Q: What does r2SCAN's bands fitted to HSE06's (with spin-orbit coupling) give for orthorhombic Sc<sub>2</sub>Se<sub>2</sub>Te [Immm, No. 71]?
A: The band gap of the bands used, in HSE06 with spin-orbit coupling is 0.89 eV.